We ran DFT-PBEsol on MgZn4Te5 (I-4) and found that its static k value is 11.
We ran PET-OMat-S (machine-learned potential) on ordered Sn0.25Ge0.125Si0.625 (P3m1, #156) (+1.6% equibiaxial strain in (0001)) and found that its lowest ω_opt(Γ) (< 0 if imaginary) is 42.98 1/cm.
We ran DFT (r2SCAN) on ZnSn2PbS4 (Cm, #8) (+3% equibiaxial strain in (100), other strain components zero) and found that its total energy per atom referenced to zero strain is 9.671 meV/atom and its average in-plane stress (σxx + σyy)/2 (tensile > 0) is 1.866 GPa.
We ran LDA+U on CoPt3O6 (Cmmm) (remark: not the ground state) and found that its cell volume per atom is 11 Å^3/atom.